Q: What does r2SCAN meta-GGA give for an In atom (with a share of the trapped electrons; neighbours O at 2.16, 2.18, 2.21 and 2.37 Å; nearest metal In at 2.92 Å; 2.87 Å from the defect) at interstitial H (charge -1; as a hydroxyl; nearest metals Ga at 2.4 Å, In at 2.8 Å, In at 2.9 Å, In at 3.1 Å and Ga at 3.1 Å) in amorphous indium gallium zinc oxide with an atomic ratio of In:Ga:Zn = 3:2:1 (remark: not checked against measurements; a learned potential made the glass; metals trap two of the electrons, and in HSE06 such forms are almost never as stable as charge +1; includes a lasting rearrangement of the glass; without the cell's charged background, about 0.2 eV higher per unit of positive charge; with the core hole its sign may differ)?
A: The initial-state In 1s core-level binding energy shift relative to the In average in the defect-free film is 0.32 eV and the In 1s binding energy shift in the initial-state approximation, relative to the same atom without the defect is 0.23 eV.

Q: What does r2SCAN meta-GGA give for an As DB (AsGaIn back-bonded) near Al2O3/In0.5Ga0.5As(001) with As termination (1.3 Å into the In0.5Ga0.5As from interface 1, the upper As-terminated (001) face of In0.5Ga0.5As against Al2O3, total charge 0, reaction: As-H + H2O → As-OH + H2) (remark: one path at one site in one model; an end point may not be fully relaxed; more than one step, with one saddle converged; not checked against measurements)?
A: The E(TS) w.r.t. isolated passivated site (q = 0) + gas-phase H2O is 1.19 eV.

Task: estimate the DD-PBE0 on HSE06 geometries result for nitrogen incorporated on the oxygen sublattice (NO) in alpha-Al2O3 (R-3c) (charge 0, spin 1/2, about C2 symmetry, nucleus: O with 4 Al at 1.86 to 1.97 Å, 2.87 Å from the atom with the most spin, mean of 2 alike).
Answer: ¹⁷O Fermi contact term -3.63 MHz, ¹⁷O axial hyperfine parameter b with A∥ = a + 2b -2.29 MHz, ¹⁷O quadrupole coupling constant 2.38 MHz and Voronoi spin population of the atom 0.011 electrons

Task: estimate the r2SCAN with HSE06 band edges result for a phosphorus interstitial defect (P_{i}) in B-Nb2O5 (C2/c) (best-case growth conditions for incorporation, μ_P = -1 eV with the elemental standard state as zero) (remark: a lower state may be missing; an unsure finite-size correction; not checked against measurements).
Answer: E_form at the VBM (q = +5) -13.40 eV and formation energy with the Fermi level at midgap -3.25 eV

Task: estimate the r2SCAN+rVV10 result for polar orthorhombic (Pca21) HfO2 with Co on 6.25% of the cation sites and compensating vacancies on 3.12% of the O sites (stress-free, single Hf30Co2O62 special quasirandom structure, lowest-barrier path found without constraints for polarization reversal in 32 formula units).
Answer: average volume per cation in the transition-state structure 32.78 Å^3 and computed electronic band gap (at the transition state) 2.00 eV

Task: estimate the HSE06 hybrid DFT result for O on N's site in wurtzite AlN (P63mc) (in its lowest form at each charge) (remark: not checked against measurements).
Answer: ΔE_form at ε_vol = -1.5% (hydrostatic), q = -1, EF at VBM 100 meV, ΔE_form at ε_vol = +1.5% (hydrostatic), q = -1, EF at VBM -103 meV, formation energy at -2% (001) biaxial strain relative to the unstrained crystal, charge state -1, Fermi level at the valence band maximum 221 meV, formation energy at +2% (001) biaxial strain relative to the unstrained crystal, charge state -1, Fermi level at the valence band maximum -364 meV, strain-induced shift in formation energy for the lowest-energy defect orientation, uniaxial stress along [100], -1% strain, q = -1, EF = E_VBM 24 meV and strain-induced shift in formation energy for the lowest-energy defect orientation, uniaxial stress along [100], +1% strain, q = -1, EF = E_VBM -78 meV

Q: What does r2SCAN meta-GGA give for Cl segregant at the Ti-terminated Cu(111)/TiN(111) coincidence interface (solute at the most stable interstitial site, one per 0.66 nm², 4:3 coincidence cell, 30° rotation, TiN strained by -2.4% and -2.4%) (remark: not checked against measurements; an idealized interface, with no sites tried inside the TiN)?
A: The E_seg relative to a substitutional site in bulk Cu (negative if bound) is 0.02 eV.

Q: What does TASK on r2SCAN geometries give for 3C-SiC:Te (F-43m, [Te] = 3.0×10²¹ cm⁻³, 6.25% of Si sites) (without spin-orbit coupling, periodic arrangement of neutral dopant atoms, undoped bulk r2SCAN cell dimensions) (remark: not checked against measurements)?
A: The EF relative to the CB edge (undoped host, rigid bands, equal number of added electrons) is 1.512 eV and the electronic density of states at EF from the undoped band structure, rigidly filled with the same number of conduction electrons is 7.5e+21 per eV per cm³.

Q: What does RPBE on r2SCAN geometries give for migration of the silver interstitial in TaSi2 (P6_222) (remark: not checked against measurements)?
A: The migration barrier in all three dimensions is 0.70 eV and the highest saddle-point energy along the Ag diffusion path relative to bulk Ag is 6.13 eV.

Task: estimate the CCSD(T)//ωB97X-D3(BJ) result for the reaction TiOI2(g) + e⁻ → TiOI⁺(g) + I(g) + 2e⁻ (remark: not checked against measurements; some of this molecule's thresholds have a large triples correction; includes a large, rough spin-orbit shift).
Answer: thermodynamic threshold energy at 0 K 10.90 eV

Task: estimate the r2SCAN+rVV10//rev-vdW-DF2 result for SiF2 adsorbed on Si-terminated C54-TiSi2(111) (remark: the same calculation in rev-vdW-DF2 missed its lab check on binding energies).
Answer: adsorption Gibbs free energy ΔG_ads(T, p) at T = 200 °C and p = 10 Pa, harmonic approximation -0.74 eV, adsorption Gibbs free energy ΔG_ads(T, p) at T = 300 °C and p = 10 Pa, harmonic approximation -0.49 eV and adsorption Gibbs free energy ΔG_ads(T, p) at T = 400 °C and p = 10 Pa, harmonic approximation -0.25 eV

Q: What does r2SCAN+rVV10 give for Bi single atom on free-standing graphene with a V_C defect whose 3 nearest-neighbour atoms are substituted by N (remark: this method missed its lab check)?
A: The E_bind at the most favourable binding site, free-atom reference, positive when bound is 1.98 eV, the transition-state energy relative to the isolated atom, for passage through the sheet is 3.65 eV, the lowest-energy-site energy with respect to bulk bismuth is 0.56 eV, the energy at the through-sheet saddle point with respect to bulk bismuth is 6.20 eV, the most favourable site energy, adatom on the perfect sheet taken as zero is -1.80 eV and the transition-state energy for passing through the sheet, relative to an adatom on the pristine sheet is 3.83 eV.

Q: What does LAK on r2SCAN geometries give for 4H-SiC (space group P6₃mc) in which B replaces 2.78% of the Si atoms (1.3×10²¹ cm⁻³) (charge-neutral periodic doping, hexagonal site bonded to 4 carbon atoms, cell fixed to the undoped r2SCAN lattice, dopant site symmetry 3m, no spin-orbit interaction) (remark: not checked against measurements; another form is close in energy, and other methods may prefer it)?
A: The free holes per dopant is 1.

Q: What does RPBE//rev-vdW-DF2 give for the elementary step PF2* → PF* + F* on the Si-terminated (011) surface of IrSi (axes b < a < c) (remark: not checked against measurements)?
A: The ΔEr (each adsorbed species calculated separately) is -0.95 eV.

Q: What does scalar-relativistic ωB97M-V give for the Co + Ni system (two neutral atoms in free space) (lowest electronic state found, relative to the separated-atom limit) (remark: not checked against measurements)?
A: The interaction energy at a separation of 2 Å is -0.861 eV.

Q: What does HISS give for O_i in low-density a-InGaZnO4 (ρ = 5.24 g/cm³) (peroxide site, bond lengths at q = 0: O(1)–Ga 1.89 Å, O(1)–Zn 2.11 Å, O(2)–Ga 1.93 Å, O(2)–Zn 2.18 Å) (remark: a learned potential made the glass; not checked against measurements, and a related check on crystals missed; a single hole may be bound too weakly; one site in one model; a lower form of another sort isn't counted)?
A: The (-1/0) charge transition level below the CBM is 0.55 eV, the (-2/-1) charge transition level below the CBM is 2.39 eV, the (-1/0) charge transition level above the VBM is 2.83 eV and the (-2/-1) charge transition level above the VBM is 0.99 eV.

Q: What does r2SCAN meta-GGA give for a Zn atom (bonded to 4 O; 2.35 Å from the defect) at interstitial H (charge -1; as a hydroxyl; nearest metals Zn at 2.3 Å, Zn at 2.3 Å, Zn at 2.4 Å, Zn at 2.5 Å and Zn at 2.7 Å) in amorphous In-Zn oxide (In:Zn = 1:3) (remark: such values missed their lab check; a learned potential made the glass; it may ionize in a larger cell; metals trap two of the electrons, and in HSE06 such forms are almost never as stable as charge +1; includes a lasting rearrangement of the glass; the sign means little, as η is near 1)?
A: The C_Q (e²qQ/h) of ⁶⁷Zn is -15.9 MHz and the EFG tensor asymmetry is 0.93.

Task: estimate the PBE0-D3(BJ)/SMD//B3LYP-D4 result for the aqueous cleavage of the Si-N bond of SiF3-NHSiH3 (a cluster model of silicon nitride) by NH3 (3 further explicit waters, etchant at 1 mol/L, associative path) (remark: this method missed its lab check; no saddle was found, so a constrained structure stands in for it; in ωB97M-V/SMD it lies below a neighboring minimum, so is no barrier from that side).
Answer: Gibbs energy of activation for TS1 measured from the separated reactants (Si-O formation and H transfer, 25 °C) 30.0 kJ mol⁻¹

Task: estimate the rev-vdW-DF2 result for Rh(CH2CHCH2)* dissociation into Rh* and CH2CHCH2* on O-precovered Rh(111) (11.9 O/nm²) (slab cell with a surface area of 1.01 nm²) (remark: this method puts whole depositions too far uphill; the layer rearranges into a higher form than its reference, and a lower one may exist).
Answer: ΔEr (each adsorbed species calculated separately) 0.78 eV

Q: What does HSE06-D3(BJ) on r2SCAN+rVV10 geometries give for one F atom on free-standing graphene with a six-atom hole (one ring) whose 6 rim atoms each carry one H (remark: r2SCAN+rVV10 missed the one such barrier measured; the top is no saddle, but the path's highest minimum; only between two bound sites, not for getting free; partly strain, at r2SCAN+rVV10's lattice constant)?
A: The activation barrier for migration from the landing site through the 2D layer is 0.00 eV.

Q: What does r2SCAN+rVV10 give for O-deficient, Sc-doped monoclinic HfO2 (P21/c), 6.25% of cation sites holding Sc and 1.56% of O sites empty for charge neutrality (-1% biaxial strain relative to the polar phase's (001) plane, lowest-energy orientation for this phase, one Hf30Sc2O63 SQS cell) (remark: not checked against measurements)?
A: The computed electronic band gap (counting any defect levels) is 4.09 eV.

Task: estimate the harmonic transition-state theory on optB88-vdW//rev-vdW-DF2 result for Cl atom transfer from adsorbed Al(CH3)3Cl to the Al-terminated θ-CuAl2(001) surface, leaving Al(CH3)3* (remark: the same calculation in rev-vdW-DF2 missed its lab check on barriers; no saddle, as the path falls straight to the products).
Answer: log10 of the forward rate constant in s⁻¹ at 200 °C 7.4, log10 of the forward rate constant in s⁻¹ at 300 °C 7.9, log10 of the forward rate constant in s⁻¹ at 400 °C 8.3 and base-10 logarithm of the per-site reverse rate constant in s⁻¹ at 300 °C and unit coverages 6.4

Q: What does HSE06 ΔSCF give for an N atom (bonded to 3 Si at 1.72 to 1.91 Å; 1.9 Å from the defect's centre; 5.0 Å into the amorphous Si3N4 from the interface) at a Si dangling bond (backed by three N) (charge -1; 6.9 Å into the amorphous Si3N4 from the interface) in a stack of SiO2 with an underlying Si3N4 layer (remark: atoms' shifts narrowly missed their lab check; one small model of the interface)?
A: The defect-induced shift in the N 1s binding energy of the same atom is -1.46 eV.

Task: estimate the r2SCAN+rVV10 result for bismuth adatom on a free-standing trigonal-prismatic (2H) WS2 monolayer (remark: not checked against measurements).
Answer: binding energy of the free neutral atom to the sheet (positive if bound) 0.28 eV

Task: estimate the one-shot HSE06 on r2SCAN+rVV10 orbitals and geometries result for an unsupported (001) nanosheet comprising 3 cationic layers of orthorhombic Pca21-HfO2 (1 O²⁻ relocated to the positive face from the negative face for every 52 Å², 1 by 2 surface cell, polar direction parallel to c) (remark: not checked against measurements; it may have no barrier to the lower form; only metastable; the k-mesh can miss a band edge).
Answer: E_vac − E_CBM(bulk) at the positive polar face 3.13 eV and bulk-referenced electron affinity (negative polarization face) 2.36 eV

Task: estimate the r2SCAN+rVV10 result for Hf(OiPr)4 adsorbed on bare β-Mo2N(001) (molecular adsorption, coverage 0.69 nm⁻²) (remark: the surface is metastable, as it has a lower form).
Answer: E_def,surf 0.56 eV, deformation energy of the adsorbate 3.36 eV, interaction energy of the deformed adsorbate and surface -8.70 eV and nonlocal correlation contribution to the adsorption energy (dispersion) -1.73 eV

Task: estimate the r2SCAN+rVV10 result for the reaction Si-O + HF → Si-F + H-O of one molecule with one Si-O bond in densified glassy SiO2 (attack at the Si of one SiO4 unit, 1.64 Å bond picked for low final-state energy, leaving O shared by 2 Si with a bridging angle of 123°) (remark: the glass is a bond-switching model).
Answer: ZPE correction to the energy of the unreacted molecule next to the bond (relative to the free gas and bare glass) 0.09 eV and ZPE correction to ΔE_rxn (relative to the separated gas molecule and glass) 0.11 eV

Q: What does HSE06 hybrid DFT give for an O vacancy in amorphous In-Zn oxide (In:Zn = 5:1) (mean over samples, Fermi level at the conduction band minimum, against ½O2) (remark: a learned potential made the glass; not checked against measurements)?
A: The site-minimum formation energy, charge +2 is 1.01 eV and the site-minimum formation energy, charge 0 is 2.25 eV.

Task: estimate the HSE06 hybrid DFT result for hafnium incorporated on the tungsten sublattice (HfW) in WO3 (P2_1/c) (remark: this charge state isn't settled).
Answer: shortest Hf–O bond length, q = +2 1.91 angstrom, magnitude of the Hf displacement from its lattice site for defect charge +2 0.62 angstrom, shortest Hf–O bond length, q = +1 1.93 angstrom, magnitude of the Hf displacement from its lattice site for defect charge +1 0.48 angstrom, shortest Hf–O bond length, q = -2 1.94 angstrom and magnitude of the Hf displacement from its lattice site for defect charge -2 0.07 angstrom

Q: What does transition-state theory with Eckart tunneling on r2SCAN-D4//ωB97X-D3(BJ) give for the gas-phase abstraction AlCl3 + H → AlCl2 + HCl?
A: The log10 of the high-pressure-limit rate constant (cm³ molecule⁻¹ s⁻¹) at 100 °C is -15.6, the log10 of the high-pressure-limit rate constant (cm³ molecule⁻¹ s⁻¹) at 200 °C is -14.4, the log10 of the high-pressure-limit rate constant (cm³ molecule⁻¹ s⁻¹) at 300 °C is -13.7 and the log10 of the high-pressure-limit rate constant (cm³ molecule⁻¹ s⁻¹) at 400 °C is -13.1.

Task: estimate the a collision-limit estimate on ωB97M-V//PBE0-D3(BJ) result for the gas-phase reaction InCl2(SMe) → InCl2 + SMe (remark: not checked against measurements).
Answer: maximum possible log10 k∞ at 200 °C, k∞ in s⁻¹ -11.6, maximum possible log10 k∞ at 300 °C, k∞ in s⁻¹ -6.4 and maximum possible log10 k∞ at 400 °C, k∞ in s⁻¹ -2.7

Task: estimate the LDA + Kubo-Greenwood on PBEsol geometries result for a random distribution of interstitial hydrogen in Mo (Im-3m) (N_defects/N_sites = 6.0/100, static ions, directional average) (remark: not checked against measurements).
Answer: residual (zero-temperature) resistivity 4.7 μΩ-cm and residual resistivity per unit defect concentration 0.78 μΩ cm per % of sites